First-principles data

N-doped 3C-SiC (F-43m) with 6.25% of the C sites substituted (3.0×10²¹ cm⁻³), regularly spaced neutral dopants, constrained to the pristine r2SCAN cell, no SO coupling / HSE06 on r²SCAN geometries (remark: not checked against measurements) / n/ND: 1 / calculated host Eg without dopants: 2.223 eV
Sb-doped InGaZnO4 (R3m, 25% of Zn sites substituted, 3.1×10²¹ cm⁻³), Ga and Zn on separate crystal planes, periodically arranged neutral dopants, cell fixed to the undoped r2SCAN one, site point group m, spin-orbit interaction omitted / HSE06 on r²SCAN geometries (remark: not checked against measurements; one dopant per cell can't show mixed charge states) / n/ND: 1